Q: What does r²SCAN give for U<sub>5</sub>C<sub>2</sub>S<sub>2</sub> (space group R-3m, rhombohedral) (remark: the crystal is unstable)?
A: The energy given off on taking up solid Fe is 0.07 eV per atom.

Task: estimate the r²SCAN result for CrU2N3 (space group Immm).
Answer: energy given off on taking up solid Fe 0.00 eV per atom and mass that the first step takes up as Fe 0.0 %

Q: What does r²SCAN give for U2As3Se (space group P4mm) (remark: the crystal is unstable)?
A: The energy given off on taking up solid Fe is 0.33 eV per atom.

Q: What does r²SCAN give for NbMoN (space group P4/nmm, tetragonal)?
A: The energy given off on taking up solid Fe is 0.00 eV per atom and the mass that the first step takes up as Fe is 0.0 %.